First-principles data

compound; symmetry; case; method; remark; ²⁷Al quadrupolar coupling constant [MHz]; net spin within the atom's Voronoi cell [electrons]
AlN; -; Be_{Al}–Zn_{Al} center, charge +1, spin 3/2, about Cs symmetry, nucleus: Al with 4 N at 1.87 to 1.92 Å, 3.79 Å from the atom with the most spin, mean of 2 alike; DD-PBE0 on HSE06 geometries; "a lower, rearranged state exists; a state with opposed spins is lower; the ground state is unsure"; 4.10; -0.003
alpha-Al2O3; R-3c, No. 167; C_{Al}–Ca_{Al} center, charge -3, spin 1/2, about C1 symmetry, nucleus: Al with 6 O at 1.81 to 2.04 Å, 2.78 Å from the atom with the most spin; PBEsol on HSE06 geometries; -; -3.20; 0.013